DFT results

With DD-PBE0, we obtain for a-InGaZnO (In:Ga:Zn = 5:1:3) with one O atom replaced by N (site: O, original bond lengths: O–Zn 1.91 and 1.98 Å, O–In 2.16 and 2.23 Å) (remark: a learned potential made the glass; not checked against measurements, and a related check on crystals missed; a single hole may be bound too weakly; one site in one model) a transition level below conduction band (+1/0) of 0.82 eV, a transition level below conduction band (0/-1) of 1.49 eV, a transition level above valence band (+1/0) of 1.98 eV and a transition level above valence band (0/-1) of 1.30 eV.
With DFT-r2SCAN, we obtain for O interstitial in an amorphous In-Zn mixed oxide (In:Zn = 1:3 by moles of metal) (site-averaged) (remark: a learned potential made the glass; not checked against measurements, and a related check on crystals missed; the RPA puts such levels lower in energy) a transition level below conduction band (0/-2) of 0.40 eV.
With HSE06 (relaxed in HSE06), we obtain for N on O's site in amorphous Ga-Zn oxide (Ga:Zn = 5:1) (at an O site originally bonded to Ga at 1.84 Å, Ga at 1.86 Å, Zn at 2.03 Å) (remark: a learned potential made the glass; not checked against measurements, and a related check on crystals missed; the RPA puts such levels lower in energy; one site in one model) a transition level below conduction band (+1/-1) of 1.74 eV.
With HISS, we obtain for O interstitial in an amorphous In-Ga mixed oxide (In:Ga = 1:5 by moles of metal) (site where the 0 charge state forms a peroxide anion, each O coordinated to two Ga, at 1.91 and 2.04 Å for one O and 2.08 and 2.21 Å for the other) (remark: a learned potential made the glass; not checked against measurements, and a related check on crystals missed; a single hole may be bound too weakly; one site in one model; includes a lasting rearrangement of the glass) a transition level below conduction band (0/-1) of 1.31 eV, a transition level below conduction band (-1/-2) of 1.96 eV, a transition level above valence band (0/-1) of 2.96 eV and a transition level above valence band (-1/-2) of 2.31 eV.